When Pt₄Si₃Ge (Pm) is calculated with PET-OMat-S (machine-learned potential), the highest zone-center phonon frequency of the computed cell is 392.5 1/cm and the energy of mixing ΔE_mix (reference states: PtSi and PtGe, both in space group Pnma) is 5.383 meV per atom.